First-principles data

| Compound | Case | Method | Remark | Optical transition level for charge +1 → 0 above EV of 4H-SiC [eV] | Ionic relaxation energy in charge state 0 after a vertical transition from charge state +1 [eV] | Optical transition level for charge 0 → +1 above EV of 4H-SiC [eV] | Ionic relaxation energy in charge state +1 after a vertical transition from charge state 0 [eV] | Mass-weighted distortion ΔQ (+1/0) [amu^½ Å] |
|---|---|---|---|---|---|---|---|---|
| V_Si near the interface of SiO2 on the 4H polytype of SiC, (11-20) face | on the 4H-SiC side, 5.3 Å from interface 1, site with 4 C nearest neighbors | HSE06 | one site in one model; a metastable level; the defect moves or rebonds away from this site; this method missed its lab check | 2.53 | 0.48 | 1.51 | 0.53 | 1.9 |